DFT results

Experimentally, Mn2F5 (phase not stated) has a density of 3.93 g/cm³ (powder, X-ray density from the cell, X-ray diffraction).
Task: estimate the r2SCAN+rVV10 result for Mn2F5 (C2/c).
Answer: density 3.75 g cm⁻³, formation energy with respect to competing phases -7 meV per atom and cohesive energy per atom 4.51 eV atom⁻¹

Experimentally, Ag3Sb (dyscrasite, Pmm2) has a density of 9.75 g/cm³ (calculated from X-ray cell).
Q: What does DFT (PBEsol) give for Ag3Sb (Cmcm)?
A: The density is 9.63 g cm⁻³ and the DOS at EF is 0.35 per eV per atom.

Q: What does r2SCAN+rVV10 give for Sn2AcBr7 (P2_1/m, monoclinic)?
A: The density is 5.14 g cm⁻³ and the cohesive energy per atom is 3.54 eV atom⁻¹.

Task: estimate the r2SCAN+rVV10 result for AcYCl6 (P-6, hexagonal).
Answer: density 4.22 g cm⁻³, formation energy with respect to competing phases 28 meV per atom and cohesive energy per atom 4.81 eV atom⁻¹

As measured, MoMnO4 (monoclinic, C2/m) has a density of 4.05 g/cm³ (298 K).
Task: estimate the r2SCAN+U result for MoMnO4 (I4_1/a, tetragonal).
Answer: density 5.19 g cm⁻³ and formation energy with respect to competing phases 37 meV per atom

Q: What does r2SCAN+rVV10 give for C3H4SeS (P-1)?
A: The density is 2.08 g cm⁻³, the formation energy with respect to competing phases is 298 meV per atom and the cohesive energy per atom is 4.10 eV atom⁻¹.

Q: What does DFT (PBE) give for NiP (Fm-3m, cubic)?
A: The density is 4.56 g cm⁻³, the formation energy with respect to competing phases is 270 meV per atom, the cohesive energy per atom is 4.32 eV atom⁻¹ and the DOS at EF is 0.43 per eV per atom.

Task: estimate the DFT (r2SCAN) result for SrAlF5 (C2/c).
Answer: density 3.42 g cm⁻³, formation energy with respect to competing phases 46 meV per atom and cohesive energy per atom 5.41 eV atom⁻¹